First-principles data

1. HfSnSe2S2, sheet, +1.6% uniaxial strain in its plane, at right angles to a shortest lattice vector: RPBE calculated VBM–CBM gap 0.0 eV
2. Ga2AlAs3 [P3m1], -2.4% biaxial strain in the (10-10) plane: GW (G₀W₀@PBE) calculated VBM–CBM gap 1.3 eV
3. rutile NiF2 [P42/mnm], +2.4% biaxial strain in the (001) plane, other dimensions held: PET-OMat-S (machine-learned potential) E(ε) − E(0) 9.006 meV/atom, average in-plane stress (tensile positive) 4.855 GPa
4. B2 CoFe [Pm-3m], +2.4% uniaxial strain along [001]: DFT-LDA density of states within about 0.2 eV of the Fermi energy 0.950 states/eV per atom, avg. Fermi velocity v_F 3.047 10⁵ m/s, spin polarization near the Fermi level -65.40 %, maximum local spin moment 2.529 Bohr magnetons, E(ε) − E(0) 1.863 meV/atom, longitudinal stress in uniaxial tension (+) or compression (−) 2.522 GPa; vs expt.: unstrained CoFe (Pm-3m): ordered moment = 2.9 μB (for Fe)